| formula | symmetry | case | method | net spin magnetization integrated over the cell [μ_B] | highest spin magnetic moment among all atomic sites [μ_B] |
|---|---|---|---|---|---|
| Li6CoO4 | P42/nmc | As substituting for O, 1 in 16 | r2SCAN+rVV10 | 13 | 2.583 |